Task: estimate the r2SCAN molecular dynamics result for the recoil ejection of HfF2 from the surface of fluorinated monoclinic HfO2(001) with 7.6 bridging F per nm² (E_kick = 15.49 eV away from the surface along its normal, on HfF2 as a whole incl. bridging ligands, single run, 4 Hf-O and 2 F-Hf anchoring bonds, Hf 1.13 Å below the topmost atom, 1.06 nm² cell, 0 K, fragment tracked as kicked atoms with attached ligands, dissociated ones removed) (remark: may be off, as the trajectory didn't conserve energy well).
Answer: decelerating force on the departing fragment at 171.31 fs 1.57 eV/Å, decelerating force on the departing fragment at 219.21 fs 1.18 eV/Å and decelerating force on the departing fragment at 284.89 fs 2.26 eV/Å